First-principles data

NaLiCO₃ [C2/m] / GGA-PBEsol / formation energy per atom -1.8 eV/atom
SnSi₂CGe₂ [Imm2] / rev-vdW-DF2 (remark: doubtful: it includes the strain energy of another functional's geometry) / formation energy per atom 0.2 eV/atom
Li2TaNbO6 [R3] / MACE-MPA-0+D3(BJ) (machine-learned potential) / formation energy per atom -2.8 eV/atom
WRe₂S₆, 2D slab / GGA-PBEsol / formation energy per atom -0.5 eV/atom